| Compound | Case | Method | Remark | Log10 of the rate of crossing the barrier in s⁻¹ (from the gas at 1 Torr, per free site, 25 °C) | Log10 of the rate of crossing the barrier in s⁻¹ (from the gas at 1 Torr, per free site, 250 °C) | Log10 of the rate of crossing the barrier in s⁻¹ (from the gas at 1 Torr, per free site, 600 °C) | Log10 of the rate constant of crossing the barrier in s⁻¹ (from the adsorbed state, 25 °C) | Log10 of the rate constant of crossing the barrier in s⁻¹ (from the adsorbed state, 250 °C) |
|---|---|---|---|---|---|---|---|---|
| Cl-terminated α-cristobalite SiO2(101) (4.9 Cl nm⁻²) | etch step (*O)SiCl3 + HCl(g) → *OH + SiCl4(g) (HCl breaking the last Si-O back bond; once the site has reacted with 2 HCl), 1.63 nm² surface cell | transition-state theory on HSE06-D3(BJ)//r2SCAN+rVV10 | r2SCAN+rVV10 missed its lab check on barriers | -19.1 | -10.1 | -5.2 | -13.8 | -3.4 |